β-Si3N4(0001) slab with 6.0 NH2 and 6.0 NH surface sites per nm², reaction N-H* + Ti(OMe)4 → N-Ti(OMe)3* + MeOH (first ligand exchange), calculated in a cell of 1.50 square nanometers; transition-state theory on HSE06-D3(BJ)//r²SCAN+rVV10 (remark: r2SCAN+rVV10 missed its lab check on barriers; the products lie above the transition state); log10(kf/s⁻¹) at 100 °C starting from the adsorbed pre-reaction complex 6.0; log10(kf/s⁻¹) at 200 °C starting from the adsorbed pre-reaction complex 7.5; log10(kf/s⁻¹) at 300 °C starting from the adsorbed pre-reaction complex 8.6; log10(kf/s⁻¹) at 400 °C starting from the adsorbed pre-reaction complex 9.3
a 4-atom Co cluster on α-cristobalite SiO2(101) with 2.4 OSiMe3 and 2.4 OH per nm², unreacted with the surface; HSE06+D3(BJ)//r²SCAN+rVV10 (remark: the same calculation in r2SCAN+rVV10 missed its lab check; may include a change of the surface itself; an atom lies within the surface; rests on an intact structure that is metastable against reacting with the surface; the program warned about an electronic state; the flat form isn't level); energy difference between heaped or upright and flat-lying structures (former minus latter) -0.33 eV
bond scission in Mo(C6H6)2* to give Mo(C6H6)* and C6H6* on Mo(110) with a pre-existing NH adlayer of density 9.1 nm⁻², 1.75 nm² of surface per periodic cell; rev-vdW-DF2 (remark: this method missed its lab check on clean surfaces' barriers; the layer rearranges into a higher form than its reference, and a lower one may exist; the layer has a lower arrangement that the search missed; the barrier may be too high, as the path starts above the reactants' lowest state; the saddle has no imaginary mode on a rigid slab; DFT didn't follow the whole path); barrier height from the adsorbed reactant to the transition state 0.99 eV
reduced-density amorphous InGaZnO4 (ρ = 4.75 g cm⁻³), In atom (neighbours O at 2.09, 2.10, 2.14, 2.21 and 2.22 Å; nearest metal Ga at 2.99 Å; 3.76 Å from the defect) at an O vacancy with one H 3.1 Å away (charge 0; as H on metal; the missing O was bonded to 1 In, 1 Ga and 1 Zn; the metals nearest to the vacant site are In at 1.7 Å, Zn at 2.2 Å, Zn at 3.2 Å, In at 3.4 Å and Ga at 3.4 Å); r2SCAN (remark: a learned potential made the glass; this form is never the stable one in HSE06); spin-up minus spin-down s-electron count in the atomic PAW sphere 0.004 electrons; atomic p spin population (PAW sphere) 0.002 electrons; spin-up minus spin-down d occupation in the atom's PAW sphere 0.000 electrons
Ni(iPr-amd)2 adsorbed on Al/Ni-terminated NiAl(110) precovered with 12.2 Al per nm², 1.64 nm² cell, iPr-amd: N,N'-diisopropylacetamidinate; r²SCAN+rVV10//rev-vdW-DF2 (remark: the same calculation in rev-vdW-DF2 missed its lab check on clean surfaces; the surface itself rearranges); E_ads (negative if bound) -3.44 eV
(111) face of bare aluminum, ordered monolayer of the alcohol C18H38O (R-OH → RO* + ½ H2, R = octadecyl), 4.15 molecules per square nanometre, with 2 in the computational cell; optB88-vdW on rev-vdW-DF2 geometries (remark: this kind of calculation missed its lab check; such changes were mostly too negative; noisy by about 0.05 eV; a thicker slab binds a little more weakly); work function shift relative to the uncoated surface -0.78 eV
amorphous Al2O3/monolayer MoS2 stack, O atom (bonded to 3 Al at 1.81 to 1.92 Å; 2.6 Å from the defect's centre; 3.2 Å into the amorphous Al2O3 from the interface) at an O dangling bond (backed by two Al) with F in place of the O (charge 0; 2.0 Å into the amorphous Al2O3 from the interface) in a stack; PBEsol ΔSCF on HSE06+D3(BJ) geometries (remark: atoms' shifts narrowly missed their lab check; one small model of the interface); O 1s CLS vs. the same atom with the defect absent 0.14 eV; O 1s initial-state shift referenced to the same atom without the defect 0.13 eV; screening part of the defect-induced O 1s core-level shift (same atom, with vs. without the defect) 0.01 eV
t-phase ZrO2 (space group P42/nmc) with 3.12 cation% Ge and 3.12 cation% Ti, zero pressure, one Zr30GeTiO64 SQS; PBEsol (remark: the same calculation in r2SCAN+rVV10 missed its lab check); energy difference from the polar Pca2_1 phase, E − E(Pca2_1) -0.5 meV per formula unit